gallium zinc oxide (amorphous, 1 Ga per 2 Zn), O atom (bonded to 1 Ga and 2 Zn; to 2 Ga and 1 Zn without the defect; 2.31 Å from the defect) at interstitial H (charge -1; as a hydroxyl; nearest metals Ga at 2.4 Å, Zn at 2.4 Å, Zn at 2.5 Å, Zn at 2.6 Å and Zn at 2.7 Å) by r2SCAN meta-GGA (remark: not checked against measurements; a learned potential made the glass; metals trap two of the electrons, and in HSE06 such forms are almost never as stable as charge +1; without the cell's charged background, about 0.2 eV higher per unit of positive charge; with the core hole its sign may differ) -> initial-state O 1s core-level binding energy shift relative to the O average in the defect-free film -0.30 eV, initial-state O 1s core-level binding energy shift relative to the same atom in the defect-free structure 0.33 eV
gallium zinc oxide (amorphous, 5 Ga per 1 Zn), O atom (bonded to 3 Ga; 2.90 Å from the defect) at an O vacancy holding one H (charge -1; as H on metal; the missing O was bonded to 3 Ga; nearest metals Ga at 1.8 Å, Ga at 1.8 Å, Ga at 1.9 Å, Zn at 3.6 Å and Ga at 3.6 Å) by r2SCAN meta-GGA (remark: not checked against measurements; a learned potential made the glass; metals trap two of the electrons; without the cell's charged background, about 0.2 eV higher per unit of positive charge; with the core hole its sign may differ) -> initial-state O 1s core-level binding energy shift relative to the O average in the defect-free film 0.12 eV, initial-state O 1s core-level binding energy shift relative to the same atom in the defect-free structure -0.26 eV
non-crystalline In–Ga–Zn oxide with [In]:[Ga]:[Zn] = 10:1:1, O atom (bonded to 2 In and 1 Ga; 2.75 Å from the defect) at an O vacancy (charge 0; the missing O was bonded to 2 In, 1 Ga and 1 Zn; nearest metals In at 1.4 Å, Ga at 1.7 Å, In at 2.5 Å, Zn at 2.6 Å and In at 3.5 Å) by r2SCAN meta-GGA (remark: not checked against measurements; a learned potential made the glass; with the core hole its sign may differ) -> initial-state O 1s core-level binding energy shift relative to the O average in the defect-free film -0.35 eV, initial-state O 1s core-level binding energy shift relative to the same atom in the defect-free structure 0.01 eV
indium zinc oxide (amorphous, 1 In per 1 Zn), O atom (bonded to 2 In and 2 Zn; 2.86 Å from the defect) at interstitial H (charge -1; as a hydroxyl; nearest metals Zn at 2.4 Å, Zn at 2.5 Å, Zn at 2.8 Å, Zn at 2.8 Å and Zn at 2.8 Å) by r2SCAN meta-GGA (remark: not checked against measurements; a learned potential made the glass; it may ionize in a larger cell; metals trap two of the electrons, and in HSE06 such forms are almost never as stable as charge +1; without the cell's charged background, about 0.2 eV higher per unit of positive charge; with the core hole its sign may differ) -> initial-state O 1s core-level binding energy shift relative to the O average in the defect-free film 0.10 eV, initial-state O 1s core-level binding energy shift relative to the same atom in the defect-free structure -0.03 eV
indium gallium oxide (amorphous, 1 In per 5 Ga), O atom (bonded to 3 Ga; 3.09 Å from the defect) at an O vacancy (charge 0; the missing O was bonded to 3 Ga; nearest metals Ga at 1.5 Å, Ga at 1.7 Å, Ga at 1.9 Å, Ga at 3.6 Å and Ga at 3.6 Å) by r2SCAN meta-GGA (remark: not checked against measurements; a learned potential made the glass; with the core hole its sign may differ) -> initial-state O 1s core-level binding energy shift relative to the O average in the defect-free film -0.04 eV, initial-state O 1s core-level binding energy shift relative to the same atom in the defect-free structure -0.01 eV
amorphous In-Ga-Zn oxide (In:Ga:Zn = 5:1:6), O atom (bonded to 3 In and 1 Zn; 3.37 Å from the defect) at interstitial H (charge -1; as a hydroxyl; nearest metals Zn at 2.3 Å, Zn at 2.6 Å, In at 2.7 Å, In at 2.9 Å and In at 2.9 Å) by r2SCAN meta-GGA (remark: not checked against measurements; a learned potential made the glass; it may ionize in a larger cell; metals trap two of the electrons, and in HSE06 such forms are almost never as stable as charge +1; includes a lasting rearrangement of the glass; without the cell's charged background, about 0.2 eV higher per unit of positive charge; with the core hole its sign may differ) -> initial-state O 1s core-level binding energy shift relative to the O average in the defect-free film 0.32 eV, initial-state O 1s core-level binding energy shift relative to the same atom in the defect-free structure 0.07 eV
indium zinc oxide (amorphous, 1 In per 3 Zn), O atom (bonded to 3 In; 3.42 Å from the defect) at an O vacancy holding one H (charge +1; as H on metal; the missing O was bonded to 3 In and 1 Zn; nearest metals In at 2.0 Å, In at 2.3 Å, Zn at 2.6 Å, In at 2.7 Å and In at 3.6 Å) by r2SCAN meta-GGA (remark: not checked against measurements; a learned potential made the glass; without the cell's charged background, about 0.2 eV higher per unit of positive charge; with the core hole its sign may differ) -> initial-state O 1s core-level binding energy shift relative to the O average in the defect-free film -0.34 eV, initial-state O 1s core-level binding energy shift relative to the same atom in the defect-free structure 0.18 eV
InGaZnO₄ quenched into the amorphous state at 3 K ps⁻¹, O atom (bonded to 2 In, 1 Ga and 1 Zn; 3.85 Å from the defect) at an O vacancy with one H 2.4 Å away (charge -1; as H on metal; the missing O was bonded to 2 Ga and 1 Zn; the metals nearest to the vacant site are Zn at 1.4 Å, Ga at 1.4 Å, Ga at 2.0 Å, Zn at 3.4 Å and Zn at 3.7 Å) by r2SCAN meta-GGA (remark: not checked against measurements; a learned potential made the glass; it may ionize in a larger cell; metals trap two of the electrons, and in HSE06 such forms are almost never as stable as charge +1; without the cell's charged background, about 0.2 eV higher per unit of positive charge; with the core hole its sign may differ) -> initial-state O 1s core-level binding energy shift relative to the O average in the defect-free film 0.14 eV, initial-state O 1s core-level binding energy shift relative to the same atom in the defect-free structure 0.00 eV
non-crystalline In–Ga–Zn oxide with [In]:[Ga]:[Zn] = 3:1:1, O atom (bonded to 3 In and 1 Zn; 3.77 Å from the defect) at an O vacancy holding one H (charge +1; as H on metal; the missing O was bonded to 2 In and 2 Zn; nearest metals Zn at 1.9 Å, Zn at 1.9 Å, In at 2.1 Å, In at 2.5 Å and Zn at 3.7 Å) by r2SCAN meta-GGA (remark: not checked against measurements; a learned potential made the glass; without the cell's charged background, about 0.2 eV higher per unit of positive charge; with the core hole its sign may differ) -> initial-state O 1s core-level binding energy shift relative to the O average in the defect-free film -0.15 eV, initial-state O 1s core-level binding energy shift relative to the same atom in the defect-free structure -0.12 eV
gallium zinc oxide (amorphous, 1 Ga per 5 Zn), O atom (bonded to 3 Zn; to 4 Zn without the defect; 3.74 Å from the defect) at interstitial H (charge -1; as a hydroxyl; nearest metals Zn at 2.3 Å, Zn at 2.3 Å, Ga at 2.4 Å, Zn at 2.4 Å and Zn at 2.6 Å) by r2SCAN meta-GGA (remark: not checked against measurements; a learned potential made the glass; it may ionize in a larger cell; metals trap two of the electrons, and in HSE06 such forms are almost never as stable as charge +1; without the cell's charged background, about 0.2 eV higher per unit of positive charge; with the core hole its sign may differ) -> initial-state O 1s core-level binding energy shift relative to the O average in the defect-free film -0.72 eV, initial-state O 1s core-level binding energy shift relative to the same atom in the defect-free structure -0.20 eV
amorphous Ga2O3, O atom (bonded to 4 Ga; 3.82 Å from the defect) at interstitial H (charge +1; as a hydroxyl; nearest metals Ga at 2.4 Å, Ga at 2.5 Å, Ga at 2.8 Å, Ga at 3.0 Å and Ga at 3.1 Å) by r2SCAN meta-GGA (remark: not checked against measurements; a learned potential made the glass; includes a lasting rearrangement of the glass; without the cell's charged background, about 0.2 eV higher per unit of positive charge; with the core hole its sign may differ) -> initial-state O 1s core-level binding energy shift relative to the O average in the defect-free film -0.01 eV, initial-state O 1s core-level binding energy shift relative to the same atom in the defect-free structure 0.15 eV
amorphous In-Ga-Zn oxide (In:Ga:Zn = 2:3:1), O atom (bonded to 2 In and 2 Ga; 2.77 Å from the defect) at an O vacancy (charge +2; the missing O was bonded to 1 In and 2 Ga; nearest metals Ga at 2.4 Å, In at 2.5 Å, Ga at 3.4 Å, In at 3.4 Å and Ga at 3.4 Å) by r2SCAN meta-GGA (remark: not checked against measurements; a learned potential made the glass; includes a lasting rearrangement of the glass; without the cell's charged background, about 0.2 eV higher per unit of positive charge; with the core hole its sign may differ) -> initial-state O 1s core-level binding energy shift relative to the O average in the defect-free film 0.16 eV, initial-state O 1s core-level binding energy shift relative to the same atom in the defect-free structure 0.20 eV
amorphous form of In₂O₃, O atom (bonded to 4 In; 3.41 Å from the defect) at an O vacancy holding two H (charge 0; as two H on metals; the missing O was bonded to 3 In; nearest metals In at 2.2 Å, In at 2.3 Å, In at 2.4 Å, In at 3.2 Å and In at 3.2 Å) by r2SCAN meta-GGA (remark: not checked against measurements; a learned potential made the glass; with the core hole its sign may differ) -> initial-state O 1s core-level binding energy shift relative to the O average in the defect-free film -0.01 eV, initial-state O 1s core-level binding energy shift relative to the same atom in the defect-free structure -0.13 eV
amorphous In-Ga-Zn oxide (In:Ga:Zn = 4:2:3), O atom (bonded to 2 In, 1 Ga and 1 Zn; 2.73 Å from the defect) at an O vacancy holding one H (charge -1; as H on metal; the missing O was bonded to 1 In, 1 Ga and 2 Zn; nearest metals Ga at 1.7 Å, Zn at 1.9 Å, Zn at 1.9 Å, In at 2.6 Å and Ga at 3.2 Å) by r2SCAN meta-GGA (remark: not checked against measurements; a learned potential made the glass; metals trap two of the electrons, and in HSE06 such forms are almost never as stable as charge +1; without the cell's charged background, about 0.2 eV higher per unit of positive charge; with the core hole its sign may differ) -> initial-state O 1s core-level binding energy shift relative to the O average in the defect-free film 0.24 eV, initial-state O 1s core-level binding energy shift relative to the same atom in the defect-free structure -0.23 eV
indium zinc oxide (amorphous, 5 In per 1 Zn), O atom (bonded to 2 In and 1 Zn; 3.15 Å from the defect) at an O vacancy holding one H (charge +1; as H on metal; the missing O was bonded to 4 In; nearest metals In at 2.0 Å, In at 2.4 Å, In at 2.4 Å, In at 2.9 Å and In at 3.4 Å) by r2SCAN meta-GGA (remark: not checked against measurements; a learned potential made the glass; without the cell's charged background, about 0.2 eV higher per unit of positive charge; with the core hole its sign may differ) -> initial-state O 1s core-level binding energy shift relative to the O average in the defect-free film 0.13 eV, initial-state O 1s core-level binding energy shift relative to the same atom in the defect-free structure -0.05 eV
non-crystalline In–Ga–Zn oxide with [In]:[Ga]:[Zn] = 4:1:1, O atom (bonded to 3 In and 1 Ga; 3.29 Å from the defect) at an O vacancy holding one H (charge +1; as H on metal; the missing O was bonded to 3 In and 1 Zn; nearest metals In at 2.2 Å, In at 2.3 Å, Zn at 2.5 Å, In at 2.6 Å and Ga at 3.3 Å) by r2SCAN meta-GGA (remark: not checked against measurements; a learned potential made the glass; without the cell's charged background, about 0.2 eV higher per unit of positive charge; with the core hole its sign may differ) -> initial-state O 1s core-level binding energy shift relative to the O average in the defect-free film -0.22 eV, initial-state O 1s core-level binding energy shift relative to the same atom in the defect-free structure 0.12 eV
non-crystalline In–Ga–Zn oxide with [In]:[Ga]:[Zn] = 5:1:3, O atom (bonded to 2 In and 2 Zn; 3.97 Å from the defect) at interstitial H (charge +1; as a hydroxyl; nearest metals Zn at 2.6 Å, In at 2.6 Å, In at 2.7 Å, In at 2.7 Å and In at 2.8 Å) by r2SCAN meta-GGA (remark: not checked against measurements; a learned potential made the glass; without the cell's charged background, about 0.2 eV higher per unit of positive charge; with the core hole its sign may differ) -> initial-state O 1s core-level binding energy shift relative to the O average in the defect-free film -0.39 eV, initial-state O 1s core-level binding energy shift relative to the same atom in the defect-free structure -0.22 eV
amorphous In-Ga-Zn oxide (In:Ga:Zn = 1:1:4), O atom (bonded to 1 Ga and 3 Zn; 3.43 Å from the defect) at an O vacancy with one H 4.2 Å away (charge -1; as H on metal; the missing O was bonded to 4 Zn; the metals nearest to the vacant site are Zn at 1.5 Å, Zn at 1.7 Å, In at 2.1 Å, Zn at 2.7 Å and Zn at 3.3 Å) by r2SCAN meta-GGA (remark: not checked against measurements; a learned potential made the glass; it may ionize in a larger cell; metals trap two of the electrons, and in HSE06 such forms are almost never as stable as charge +1; without the cell's charged background, about 0.2 eV higher per unit of positive charge; with the core hole its sign may differ) -> initial-state O 1s core-level binding energy shift relative to the O average in the defect-free film 0.40 eV, initial-state O 1s core-level binding energy shift relative to the same atom in the defect-free structure 0.06 eV
indium zinc oxide (amorphous, 1 In per 5 Zn), O atom (bonded to 1 In and 3 Zn; 2.94 Å from the defect) at interstitial H (charge -1; as H on metal; nearest metals Zn at 1.7 Å, In at 1.9 Å, Zn at 2.7 Å, Zn at 2.8 Å and Zn at 3.0 Å) by r2SCAN meta-GGA (remark: not checked against measurements; a learned potential made the glass; usually not the lowest form at this charge; includes a lasting rearrangement of the glass; without the cell's charged background, about 0.2 eV higher per unit of positive charge; with the core hole its sign may differ) -> initial-state O 1s core-level binding energy shift relative to the O average in the defect-free film 0.13 eV, initial-state O 1s core-level binding energy shift relative to the same atom in the defect-free structure 0.12 eV
indium gallium oxide (amorphous, 3 In per 1 Ga), O atom (bonded to 2 In and 1 Ga; 3.26 Å from the defect) at interstitial H (charge +1; as a hydroxyl; nearest metals In at 2.5 Å, In at 2.7 Å, In at 2.9 Å, In at 3.2 Å and In at 3.3 Å) by r2SCAN meta-GGA (remark: not checked against measurements; a learned potential made the glass; without the cell's charged background, about 0.2 eV higher per unit of positive charge; with the core hole its sign may differ) -> initial-state O 1s core-level binding energy shift relative to the O average in the defect-free film 0.11 eV, initial-state O 1s core-level binding energy shift relative to the same atom in the defect-free structure 0.01 eV
amorphous In-Zn oxide (In:Zn = 1:2), O atom (bonded to 1 In and 3 Zn; 3.95 Å from the defect) at an O vacancy with one H 2.9 Å away (charge -1; as H on metal; the missing O was bonded to 1 In and 3 Zn; the metals nearest to the vacant site are Zn at 1.5 Å, Zn at 1.6 Å, Zn at 1.9 Å, In at 2.7 Å and In at 2.9 Å) by r2SCAN meta-GGA (remark: not checked against measurements; a learned potential made the glass; metals trap two of the electrons, and in HSE06 such forms are almost never as stable as charge +1; without the cell's charged background, about 0.2 eV higher per unit of positive charge; with the core hole its sign may differ) -> initial-state O 1s core-level binding energy shift relative to the O average in the defect-free film -0.11 eV, initial-state O 1s core-level binding energy shift relative to the same atom in the defect-free structure -0.29 eV
gallium zinc oxide (amorphous, 2 Ga per 1 Zn), O atom (bonded to 2 Ga and 1 Zn; 3.90 Å from the defect) at an O vacancy holding one H (charge -1; as H on metal; the missing O was bonded to 2 Ga and 2 Zn; nearest metals Ga at 1.8 Å, Zn at 2.1 Å, Zn at 2.1 Å, Ga at 2.4 Å and Ga at 3.3 Å) by r2SCAN meta-GGA (remark: not checked against measurements; a learned potential made the glass; metals trap two of the electrons; includes a lasting rearrangement of the glass; without the cell's charged background, about 0.2 eV higher per unit of positive charge; with the core hole its sign may differ) -> initial-state O 1s core-level binding energy shift relative to the O average in the defect-free film -0.28 eV, initial-state O 1s core-level binding energy shift relative to the same atom in the defect-free structure 0.27 eV
gallium zinc oxide (amorphous, 1 Ga per 1 Zn), O atom (neighbours Ga at 1.81 Å (which has 4 O), Zn at 1.85 Å (4 O), Zn at 1.91 Å (4 O)), undefected host, quenched structure no. 8 by r2SCAN meta-GGA (remark: not checked against measurements; a learned potential made the glass) -> initial-state O 1s core-level binding energy shift relative to the O average in the defect-free film -0.46 eV
non-crystalline In–Ga–Zn oxide with [In]:[Ga]:[Zn] = 2:1:2, O atom (bonded to 2 In and 1 Zn; 2.63 Å from the defect) at an O vacancy holding one H (charge +1; as H on metal; the missing O was bonded to 3 In and 1 Zn; nearest metals In at 1.8 Å, Zn at 2.0 Å, In at 2.2 Å, Ga at 3.5 Å and Zn at 3.7 Å) by r2SCAN meta-GGA (remark: not checked against measurements; a learned potential made the glass; includes a lasting rearrangement of the glass; without the cell's charged background, about 0.2 eV higher per unit of positive charge; with the core hole its sign may differ) -> initial-state O 1s core-level binding energy shift relative to the O average in the defect-free film -0.25 eV, initial-state O 1s core-level binding energy shift relative to the same atom in the defect-free structure -0.09 eV